Computed values

1. adsorbate-free Cu(111), surface Cu atom (bonded to 9 Cu, and to Si of the adsorbate; level with the adsorbate-free surface's top heavy atom; Cu-Cu 2.48 to 2.55 Å, Cu-adsorbate Si 2.73 Å) beside the adsorbed product of the step SiH2Cl2 → SiH2Cl* + Cl*, coverage 1.14 per nm²: r2SCAN on r2SCAN+rVV10 geometries (remark: the product may have lower forms) Cu Bader charge (ground state) 0.08 e, Bader charge of Cu with the core hole (hole charge included) 0.58 e
2. ferroelectric LiNbO3 (space group R3c, no. 161), copper incorporated on the lithium sublattice (Cu_{Li}): r2SCAN with HSE06 band edges (remark: less sure for a partly filled d or f shell; the carriers may be the host's own; a charge may not be stable; the host's gap is unsure; this method missed its lab check) transition level (4+/3+) above Ev 0.69 eV, transition level (4+/3+) below Ec 4.34 eV, triple donor level (3+/2+) above Ev 0.83 eV, triple donor level (3+/2+) below Ec 4.20 eV
3. reaction H2O* + O* → 2 OH* on N-terminated ε-TaN(10-11): harmonic transition-state theory on RPBE//rev-vdW-DF2 log10 k_fwd (s⁻¹ per site, unit coverages) at 200 °C 8.4, log10 k_fwd (s⁻¹ per site, unit coverages) at 300 °C 9.1, log10 k_fwd (s⁻¹ per site, unit coverages) at 400 °C 9.5, base-10 logarithm of the per-site reverse rate constant in s⁻¹ at 300 °C and unit coverages 5.0
4. m-HfO2, rhenium incorporated on the hafnium sublattice (Re_{Hf}), net spin 3 μB at charge -2 and 2 μB at charge -3, in a metastable form at charge -3: DD-r2SCAN (remark: one charge is never the lowest (negative U); the spin is unsure; the host also self-traps holes; such values missed their lab check) emission FWHM at 0 K for hole capture in charge state -3 0.48 eV
5. TiSi2 deposition by thermal ALD on (111)-oriented, silicon-terminated C54 TiSi2 exposed to TiCl4 and then SiH3Cl in each cycle, doses: 10 Pa for 2 s then 100 Pa for 10 s, with 5 s purges: a mean-field microkinetic model on optB88-vdW//rev-vdW-DF2 (worse than guessing on published processes) (remark: this model missed its lab check; some by-products' volatility is assumed; saturation is unsure, as dense layers rebuild the surface) ALD window lower temperature limit, 50–400 °C scan 250 °C, upper temperature limit of the ALD window (scanned from 50 to 400 °C) 400 °C
6. bare α-quartz SiO2(0001), closed by siloxane bridges, reaction MeOH → OMe* + H* (dissociative adsorption), 1.44 nm² cell: r2SCAN+rVV10 (remark: the saddle covers only part of the step; the saddle may be that of another motion; charges from the smooth valence density) total Bader charge of the atoms that came from the gas (at the transition state) -0.09 e
7. reaction Ru(tmm)(CO)3* → Ru(CH2C(CH)CH2)(CO)3* + H* on Ru/Si-terminated CsCl-type RuSi(110) precovered with 2.4 tmm per nm², 1.7 nm² cell, tmm: trimethylenemethane: RPBE//rev-vdW-DF2 (remark: the reactant is unbound in this method, so this means little) Ea from the adsorbed reactant 2.29 eV
8. CoCp2 adsorbed on fluorinated α-Al2O3(0001), with 15.3 bridging F per nm², coverage 0.73 per nm², intact: r2SCAN+rVV10 (remark: not checked against measurements) binding energy to the surface (negative if bound) -0.40 eV
9. ordered Hf0.5Zr0.5O2 (space group Pc, no. 7), vacancy-yttrium pair (V_{O}–Y_{Zr}), polar orthorhombic phase, Hf and Zr in alternate (001) planes, charge +1, on the O site with 2 Zr at 2.04 to 2.16 Å and 1 Hf at 2.13 Å, atom: O with 2 Hf at 2.11 to 2.22 Å, 1 Zr at 2.19 Å and 1 Y at 2.27 Å, 2.3 Å from the defect: PBEsol ΔSCF on r2SCAN geometries (remark: such values missed their lab check) O 1s binding energy shift with respect to the corresponding site in the pristine bulk -0.12 eV, O 1s core-level shift with respect to the site-averaged pristine bulk value 0.10 eV
10. SiFI3(a) → SiFI2(a) + I(a) on the Si-terminated (111) face of NiSi2: harmonic transition-state theory on optB88-vdW//rev-vdW-DF2 (remark: the same calculation in rev-vdW-DF2 missed its lab check on barriers; the saddle is mainly another motion than the bond's breaking) log10 of the forward rate constant in s⁻¹ at 200 °C 10.3, log10 of the forward rate constant in s⁻¹ at 300 °C 10.7, log10 of the forward rate constant in s⁻¹ at 400 °C 11.0, base-10 logarithm of the per-site reverse rate constant in s⁻¹ at 300 °C and unit coverages 0.4, log10 of the reactive sticking probability at 300 °C -0.3
11. Al(CH3)3 + HI → Al(CH3)2I + CH4 (gas-phase protonolysis): transition-state theory with Eckart tunneling on r2SCAN-D4//ωB97X-D3(BJ) (remark: the same calculation in ωB97M-V missed its lab check on rates) log10 k at 100 °C (high-pressure limit, k in cm³ molecule⁻¹ s⁻¹) -11.6, log10 k at 200 °C (high-pressure limit, k in cm³ molecule⁻¹ s⁻¹) -11.8, log10 k at 300 °C (high-pressure limit, k in cm³ molecule⁻¹ s⁻¹) -12.0, log10 k at 400 °C (high-pressure limit, k in cm³ molecule⁻¹ s⁻¹) -12.0
12. amorphous TiO2, one H2 molecule, at one cell's bottleneck, in a ring of 5 Ti and 5 O atoms, centred 1.67 Å from the nearest atom of the undisturbed glass, closest contact H to O 2.03 Å: PBE0-D3(BJ) on r2SCAN+rVV10 geometries (remark: not checked against measurements; a learned potential made the glass; for the intact gas, which may also react with the glass) Ea for permeation (highest transition state on the easiest route through the glass vs. the free gas) 1.12 eV, diffusion activation energy ED (maximum along the most favourable pathway through the glass, measured from the most stable site) 1.18 eV